crystal	symmetry	case	method	remark	result
ZrSiO4	I41/amd	Y on Zr's site, charge 0, spin 1/2, about C1 symmetry, nucleus: Si with 4 O at 1.60 to 1.66 Å, 1.66 Å from the atom with the most spin	r2SCAN on HSE06 geometries	the defect's images may have set the spin's place	Voronoi spin population of the atom -0.009 electrons
gas-phase Ta(CH3)3Cl2 + AlCl3 ligand-exchange product complex before dissociation into Ta(CH3)2Cl3 and Al(CH3)Cl2	-	singlet	PBE0-D3(BJ)//ωB97X-D3(BJ)	not checked against measurements	H_rel (298 K, separated reactants as zero) -83.1 kJ/mol
surface reaction SiH4_ad → SiH3_ad + H_ad on Si-terminated WSi2(112) (tetragonal phase) in the presence of 16.9 coadsorbed F per nm²	-	1.24 nm² cell	rev-vdW-DF2	not checked against measurements; the surface itself rearranges; the layer rearranges into a lower form than its reference; the layer rearranges into a higher form than its reference, and a lower one may exist; the layer has a lower arrangement that the search missed; may include a further rebuilding of the surface	reaction energy for separately adsorbed reactants and products 0.28 eV
dimerized Si(100) (2×1) with a monolayer of F, one on each dimer atom	-	C atom (in C5H2F6O2; bonded to 3 F and C; C-F 1.33 to 1.36 Å, C-C 1.54 Å) of reacted hexafluoroacetylacetone (enol) (inserted into a surface Si-Si bond), coverage 0.85 per nm²	PBEsol ΔSCF on r2SCAN+rVV10 geometries	not checked against measurements; other products may be lower	C 1s core-level shift (CLS) referenced to C in gas-phase hfacH bound to 3 F and C with bond lengths to heavy atoms of 1.34, 1.34, 1.34 and 1.52 Å -1.35 eV
a free-standing (100) film of 6 cation layers cut from cubic (fluorite, Fm-3m) CeO2	-	in-plane lattice relaxed, with areas as cut, bare	PBEsol on r2SCAN+rVV10 geometries	not checked against measurements	specific surface energy (mean of both faces) 1.48 J/m^2; energy referenced to bulk c-fluorite (Fm-3m) 452.3 meV per cation; magnitude of the vacuum-level step across the film 0.00 eV
amorphous Ga-Zn oxide (Ga:Zn = 1:5)	-	O atom (bonded to 1 Ga and 3 Zn; 3.03 Å from the defect) at an O vacancy (charge +2; the missing O was bonded to 1 Ga and 2 Zn; nearest metals Zn at 2.0 Å, Zn at 2.7 Å, Ga at 2.7 Å, Zn at 2.8 Å and Zn at 3.0 Å)	r2SCAN	not checked against measurements; a learned potential made the glass; includes a lasting rearrangement of the glass; without the cell's charged background, about 0.2 eV higher per unit of positive charge; with the core hole its sign may differ	initial-state O 1s core-level binding energy shift relative to the O average in the defect-free film 0.47 eV; O 1s binding energy shift in the initial-state approximation, relative to the same atom without the defect 0.06 eV
surface reaction Si2H6(ads) → 2 SiH3(ads) on Ru(0001) with 2.5 preadsorbed acetylacetonate ligands per nm²	-	1.59 nm² cell, acac: acetylacetonate	harmonic transition-state theory on r2SCAN+rVV10//rev-vdW-DF2	the same calculation in rev-vdW-DF2 missed its lab check on clean surfaces' barriers	log10(k_rev/s⁻¹) at 300 °C, per site at unit coverages 5.2
Al7BN8	Cm	Co on B's site, an ordered alloy	r2SCAN	-	Bader charge of the Co atom in charge state +2 1.31 e; Bader charge of the Co atom in charge state +1 1.46 e; Bader charge of the Co atom in charge state 0 1.35 e; Bader charge of the Co atom in charge state -1 1.09 e; Bader charge of the Co atom in charge state -2 0.65 e
hydroxyl-covered (0001) face of alpha-Al2O3 with 15.3 bridged OH groups/nm²	-	band of the O-H stretch of hydrogen-bonded OH bonded to two Al (one mode per cell) at the reacting site before the step Ru(chd)(CO)3 → Ru(chd)(CO)2* + CO (chd = 1,3-cyclohexadiene), 1.4 nm² cell	rev-vdW-DF2	such values missed their lab check in r2SCAN+rVV10	band position (harmonic approximation) 3429 cm^-1
α-cristobalite SiO2(101) slab bearing 4.9 single silanols (≡Si-OH) per square nanometer of surface	-	band of the Si-O stretch of OH bonded to Si (mixed with the motion of the slab's own bonds; the higher in wavenumber of 2 such; 2 modes per cell) at the reacting site after the step O-Hf(C5H5)(OH)2* + H2O → O-Hf(OH)3* + CpH (earlier: HfCp(NMe2)3 binds at O-H and loses NMe2 as HNMe2, then H2O replaces the grafted group's NMe2 with OH, releasing HNMe2 (twice)), 1.6 nm² cell	PBEsol	not checked against measurements; the product may have lower forms	integrated IR absorption intensity per cell, polarised along the surface normal 65 km/mol
reaction Ir(C2H4)2(acac)* → Ir(C2H4)2* + acac* on Ir(111) precovered with 5.6 NH per nm²	-	1.61 nm² cell, acac: acetylacetonate	RPBE//rev-vdW-DF2	the layer has a lower arrangement that the search missed; the search may have missed a lower arrangement of the layer	E_TS − E(gas-phase reactant) 2.17 eV; difference in gas-referenced transition-state energy between the covered and clean surfaces (covered − clean) 1.52 eV
the gas-phase silylation MoF5 + SiH2Cl2 → Mo(SiHCl2)F4 + HF	-	-	PBE0-D3(BJ)//ωB97X-D3(BJ)	not checked against measurements	molar reaction enthalpy Δ_rH at T = 298 K 63.3 kJ/mol
gas-phase protolysis Nb(N(CH3)2)5 + N2H4 → Nb(N(CH3)2)4(NH2NH) + HN(CH3)2	-	-	transition-state theory with Eckart tunneling on r2SCAN-D4//ωB97X-D3(BJ)	the same calculation in ωB97M-V missed its lab check on rates	log10(k_∞/cm³ molecule⁻¹ s⁻¹) at 100 °C -19.2; log10(k_∞/cm³ molecule⁻¹ s⁻¹) at 200 °C -18.6; log10(k_∞/cm³ molecule⁻¹ s⁻¹) at 300 °C -18.0; log10(k_∞/cm³ molecule⁻¹ s⁻¹) at 400 °C -17.6
third intermediate (INT3) in the aqueous H3PO4 cleavage of the Si-N bond of SiF3-N(CH3)SiH3, a cluster model of SiCN	-	3 further explicit waters, etchant at 1 mol/L, associative path; at this point: adduct	B3LYP-D4/C-PCM	-	Si–N_LG distance (LG: leaving group) 1.954 Å
wurtzite AlN with Li on 2.08% of the cation sites and Si on 4.17% of the cation sites	-	stress-free, one quasi-random Al45Si2LiN48 cell, lowest unconstrained path found for polarization reversal in 48 formula units	LDA	not checked against measurements	polarization reversal barrier 88.9 meV per formula unit
gaseous WO2S	-	name: dioxosulfidotungsten	G0W0@ωB97X-D3(BJ)//ωB97X-D3(BJ)	not checked against measurements	IE of occupied level 7, numbered from the top with degenerate levels merged 13.8 eV; IE of occupied level 8, numbered from the top with degenerate levels merged 14.2 eV; IE of occupied level 9, numbered from the top with degenerate levels merged 14.5 eV; IE of occupied level 10, numbered from the top with degenerate levels merged 20.9 eV; IE of occupied level 11, numbered from the top with degenerate levels merged 28.5 eV
polar orthorhombic (Pca21) Hf0.5Zr0.5O2 with Sr on 3.12% of the cation sites and compensating vacancies on 1.56% of the O sites	-	(001) film at -1% biaxial strain, one quasi-random Zr16Hf15SrO63 cell, uniform polarization reversal with the polar and spacer layers swapping roles	r2SCAN	not checked against measurements	polarization reversal barrier 61.2 meV per formula unit; relative energy of the reversed state (initial state = 0, dopants not redistributed) 22.6 meV per formula unit; P_s along c (ΔP/2) 50.5 μC/cm²
H interstitial in amorphous In-Sn-Zn-O (In:Sn:Zn = 3:1:2)	-	mean over samples, Fermi level at the conduction band minimum, against ½H2	DD-PBE0	a learned potential made the glass; not checked against measurements	formation energy at the most stable site in charge state +1 -1.03 eV; formation energy E_f at the most favorable site for charge -1, with the -1 state restricted to the hydride 0.80 eV
clean (110) surface of tantalum	-	Cl atom (bonded to 3 Ta of the surface) of the adsorbed product of the step SiH2Cl2 → SiH2Cl* + Cl*, coverage 0.81 per nm²	PBEsol ΔSCF on r2SCAN+rVV10 geometries	its lab check passed, but had no case like this; the product may have lower forms	Cl 2p3/2 binding energy (referenced to the Fermi level, calibrated to one measured line) 199.76 eV
CH2C(CH2)N* → CH2C(CH)N* + H* on η2-CuAl(001) (Al/Cu-terminated, axis convention b < c < a)	-	-	optB88-vdW//rev-vdW-DF2	the same calculation in rev-vdW-DF2 missed its lab check	energy barrier for the surface reaction from the adsorbed initial state 2.04 eV
P_Ge–H complex near the Ge(001)/GeO2 interface	-	3.6 Å into the Ge from interface 1	r2SCAN	one site in one model; not checked against measurements	hydrogen binding energy at ε_F = ε_VBM(Ge), taking interstitial H at a depth of 6.3 Å in Ge as the reference (positive when binding is favourable) 0.64 eV; hydrogen binding energy relative to its interstitial position 6.3 Å into the germanium (Fermi energy at the centre of the Ge band gap, positive if favourable) 0.91 eV; binding energy E_b vs. H_i located 6.3 Å into the Ge (E_F at the Ge CBM, positive = bound) 0.98 eV
a-Ga-Zn-O (cation ratio Ga:Zn = 5:1)	-	Ga atom (bonded to 4 O; 3.88 Å from the defect) at interstitial H (charge +1; as a hydroxyl; nearest metals Ga at 2.3 Å, Zn at 2.4 Å, Zn at 2.8 Å, Ga at 3.0 Å and Ga at 3.3 Å)	r2SCAN	such values missed their lab check; a learned potential made the glass	⁷¹Ga quadrupole coupling constant (C_Q) -25.4 MHz; η_Q 0.28
clean monoclinic HfO2(-111) surface	-	band of the skeletal bend at N bonded to two C and Hf (mixed with the skeletal bend at Hf bonded to N and six O; the lower in wavenumber of 2 such; one mode per cell) at the reacting site after the step SiMe2(NMe2)2 → SiMe2(NMe2)* + NMe2*, 1.3 nm² cell	PBEsol	not checked against measurements; the product may have lower forms; less sure, as it couples to atoms that were held	integrated IR absorption intensity per cell, polarised along the surface normal 6.5 km/mol
Cr at the coincidence interface of Rh(111) with β-Si3N4(0001)	-	substituting on the most open Rh site, one solute atom per 1.56 nm², matched at 25:3 surface cells, rotated by 30°, Si3N4 strained by 2% and 2%	r2SCAN	not checked against measurements; an idealized interface, with no sites tried inside the Si3N4	solute segregation energy, referenced to a substitutional site in bulk Rh (negative values favour segregation) -0.07 eV
rutile TiO2	P4_2/mnm, no. 136	Re on the Ti site, net spin 1 μB at charge +2 and 2 μB at charge +1, in a metastable form at charge +1	HSE06	depends on the cell's size; the host also self-traps holes; such values missed their lab check	photoluminescence linewidth at 0 K for recombination of a valence-band hole with the defect in charge state +1 0.51 eV
splitting of AlH(CH3)* into AlH* and CH3* on the Ni2Al3(10-11) surface with aluminum as the outermost layer	-	-	r2SCAN+rVV10//rev-vdW-DF2	the same calculation in rev-vdW-DF2 missed its lab check	energy barrier for the surface reaction from the adsorbed initial state 0.56 eV
interstitial hydrogen in amorphous indium tungsten oxide (In:W = 14:1)	-	mean over samples	HISS	a learned potential made the glass; not checked against measurements; single trapped electrons weren't searched, and may be lower in hybrids; some of its traps are shallow in r2SCAN, and may ionise in a larger cell	trap depth below E_C of the (+1/-1) level, with the energetically preferred site taken for each charge -0.56 eV
HfZrO4	P21	Sc on Hf's site, an ordered alloy, with the pure elements as reservoirs	r2SCAN with HSE06 band edges	not checked against measurements	ΔH_f (E_F = E_VBM + E_g/2) 0.83 eV; q minimizing the formation energy E_f(q) at E_F = E_g/2 above the VBM -1 e
N_O near the Al2O3/Al0.25Ga0.75N(0001) interface	-	1.7 Å into the amorphous Al2O3 from interface 2, the N face, (000-1), of Al0.25Ga0.75N against Al2O3, at a site bonded to 3 Al	HSE06	one site in one model; one charge is only metastable; the glass itself may hold the carrier; a lower electronic state wasn't relaxed; includes a wider rearrangement of the stack; not converged with the cell's size; this method missed its lab check	defect transition level (+3/+2) above E_V of Al0.25Ga0.75N -0.02 eV; E_CBM(Al0.25Ga0.75N) − ε(+3/+2) 3.74 eV; E(+3/+2) − E_V, with E_V of amorphous Al2O3 0.87 eV; (+3/+2) charge transition level below the CBM of amorphous Al2O3 4.57 eV
Ga substituting for Al at the Σ7 (321)[-111] symmetric tilt grain boundary in fcc Al	-	one Ga atom per 0.30 nm² of boundary, pulled along its normal at 0 K with the lateral lattice held, 52-site bicrystal 4.9 Å across at its narrowest with boundaries 14 Å apart	PBEsol	not checked against measurements	last normal stress before it first gives way 8.2 GPa
one additional O atom incorporated in an amorphous Zr41Si11N48 matrix	-	mean over cells, without zero-point energy	RPBE on rescaled r2SCAN geometries	not checked against measurements; leaves out a cell with no converged saddle; for H in metallic glasses such barriers are mostly above the measured ones; a learned potential made the glass	per-atom permeation barrier with respect to gaseous triplet O2 -1.89 eV
a-In-Zn-O (cation ratio In:Zn = 1:1)	-	In atom (bonded to 5 O; 3.01 Å from the defect) at interstitial H (charge -1; as H on metal; nearest metals In at 1.9 Å, Zn at 2.0 Å, In at 2.2 Å, In at 3.0 Å and In at 3.4 Å)	r2SCAN	not checked against measurements; a learned potential made the glass; usually not the lowest form at this charge; includes a lasting rearrangement of the glass; without the cell's charged background, about 0.2 eV higher per unit of positive charge; with the core hole its sign may differ	initial-state In 1s core-level binding energy shift relative to the In average in the defect-free film -0.16 eV; In 1s binding energy shift in the initial-state approximation, relative to the same atom without the defect -0.10 eV